DFT results

Fe$_{3}$Pt$_{3}$PdNi$_{5}$ in Pm | r²SCAN | calculated bandgap energy 0.00 eV